GaN(101̄0) with coadsorbed NH₂ and H, one on each first-layer Ga and N atom, respectively, surface N atom (bonded to 2 H and Ga, and to Mo of the adsorbate; donating an H bond to N; level with the adsorbate-free surface's top heavy atom) beside intact adsorbed MoO2Cl2, coverage 1.01 × 10¹⁴ cm⁻² by PBEsol ΔSCF on r²SCAN+rVV10 geometries (remark: its lab check passed, but had no case like this) -> N 1s binding energy (referenced to the vacuum level of the adsorbate-free surface, calibrated to one measured line) 402.72 eV, XPS chemical shift of N 1s from the substrate component 1.49 eV
bare (11̄02) surface of α-Al₂O₃, N atom (bonded to 2 H and C, and to Al of the surface; donating an H bond to O) of intact adsorbed aniline, coverage 0.82 × 10¹⁴ cm⁻² by PBEsol ΔSCF on r²SCAN+rVV10 geometries -> N 1s binding energy (referenced to the vacuum level of the adsorbate-free surface, calibrated to one measured line) 405.81 eV
hydroxylated (1̄11) surface of monoclinic HfO₂ with 2.3 terminal and 2.3 bridging OH groups per nm², N atom (in C9H23HfN3; bonded to 2 C and Hf) of the adsorbed product of the step O-Hf(NEtMe)3* + O → O-Hf(NEtMe)2(NMeCHMe)* + OH (earlier: Hf(NEtMe)4 binds at O-H and loses NEtMe as HNEtMe), coverage 0.76 × 10¹⁴ cm⁻² by HSE06 ΔSCF on r²SCAN+rVV10 geometries (remark: its lab check passed, but had no case like this; the product may have lower forms) -> N 1s binding energy (referenced to the vacuum level of the adsorbate-free surface, calibrated to one measured line) 403.02 eV
amorphous InGaZnO₄ surface at a coverage of 6.9 OH per nm², N atom (in C7H11NZr; bonded to 2 C and Zr, and to Ga of the surface) of the adsorbed product of the step O-H* + O-Zr(C5H5)(NMe2)2* → (O)2Zr(C5H5)(NMe2)* + HNMe2 (earlier: ZrCp(NMe2)3 binds at O-H and loses NMe2 as HNMe2), coverage 0.86 × 10¹⁴ cm⁻² by PBEsol ΔSCF on r²SCAN+rVV10 geometries (remark: its lab check passed, but had no case like this; one small patch, and a learned potential made the glass; the surface is metastable, as it has a lower form; the product may have lower forms) -> N 1s binding energy (referenced to the vacuum level of the adsorbate-free surface, calibrated to one measured line) 404.06 eV
clean GaAs(110), N atom (in N2, which has no bond to the surface; bonded to N; one of 2 alike) of reacted N2O (split into N2 (with no bond to the surface) and O (on Ga)), coverage 0.74 × 10¹⁴ cm⁻² by PBEsol ΔSCF on r²SCAN+rVV10 geometries (remark: its lab check passed, but had no case like this; other products may be lower; less sure, as electrons probably drifted into a level that the hole pulls down; a charge-transfer final state, so the main line may lie higher) -> N 1s binding energy (referenced to the vacuum level of the adsorbate-free surface, calibrated to one measured line) 405.99 eV
bare Cu(111), N atom (bonded to 2 C and Si, and to Cu of the surface; one of 2 alike) of intact adsorbed SiMe(NMe2)3, coverage 1.14 per nm² by r²SCAN ΔSCF on r²SCAN+rVV10 geometries (remark: its lab check passed, but had no case like this; the hole is probably overscreened in this small cell) -> N 1s core-level binding energy (CLBE, Fermi-level reference, aligned to one measured peak) 399.37 eV
clean TiN(100), surface N atom (bonded to 5 Ti, and to C of the adsorbate; level with the adsorbate-free surface's top heavy atom) beside intact adsorbed CH2, coverage 0.86 × 10¹⁴ cm⁻² by r²SCAN ΔSCF on r²SCAN+rVV10 geometries (remark: its lab check passed, but had no case like this) -> N 1s core-level binding energy (CLBE, Fermi-level reference, aligned to one measured peak) 397.95 eV, XPS chemical shift of N 1s from the substrate component 0.73 eV, N 1s CLS in the initial-state approximation, relative to the substrate peak 0.51 eV, N 1s XPS shift due to final-state effects, measured from the substrate's own peak 0.22 eV
clean Cu₂O(111), N atom (in C8H21N2Si; bonded to 2 C and Si) of reacted SiH2(NEt2)2 (split into C8H21N2Si (on Cu and O) and H (on Cu)), coverage 0.81 × 10¹⁴ cm⁻² by r²SCAN ΔSCF on r²SCAN+rVV10 geometries (remark: its lab check passed, but had no case like this; another termination may be more stable; the surface is metastable, as it has a lower form; includes a rearrangement of the slab; other products may be lower) -> N 1s binding energy (referenced to the vacuum level of the adsorbate-free surface, calibrated to one measured line) 403.92 eV